Simulation summary

BaMg$_3$O$_4$ (Cmmm) by PET-OMAD-S (machine-learned potential) → lowest optical phonon frequency at Γ (imaginary shown as negative) -123.6 cm⁻¹
AgAlPd$_2$ (P4/mmm) by PET-OMat-S (machine-learned potential) → lowest optical phonon frequency at Γ (imaginary shown as negative) 95.87 cm⁻¹
MnTe (P63mc), on the lattice of CdTe by GGA-PBEsol → lowest optical phonon frequency at Γ (imaginary shown as negative) 39.18 cm⁻¹
double perovskite Ba$_2$CdO$_6$W by PBEsol+D3(BJ) → lowest optical phonon frequency at Γ (imaginary shown as negative) -106.2 cm⁻¹, average high-frequency dielectric constant 4.887, polarization-averaged long-wavelength refractive index 2.211, birefringence Δn (n$_e$ − n$_o$) 0.000